- tetragonal W2B (I4/mcm), (001) facet, slab: large: RPBE RPBE adsorption energy of H -0.71 eV
- cubic Er4BiSb3 (Pm-3m), (100) facet, slab: large: RPBE RPBE adsorption energy of H 0.82 eV, CO adsorption energy using the revised PBE functional of Hammer, Hansen and Nørskov -0.50 eV, relative adsorption energy Ead(H) − Ead(CO) at the RPBE level 1.32 eV
- Ba5Ta4O14 (Amm2), (001) surface: RPBE RPBE adsorption energy of H -0.42 eV
- orthorhombic Zr3Ni2CuSn3 (Imm2): RPBE (remark: −0.42 eV and −0.45 eV on other faces) RPBE adsorption energy of H -0.90 eV